HSE06 run on CuGaSeS [#9] (remark: doubtful: it includes the strain energy of another functional's geometry) finished: mixing enthalpy with respect to I4̄2d CuGaSe₂ and I4̄2d CuGaS₂ = 5.538 meV per atom
LDA run on Cu₂Ga₂Se₃S [#5] finished: mixing enthalpy with respect to I4̄2d CuGaSe₂ and I4̄2d CuGaS₂ = 1.200 meV per atom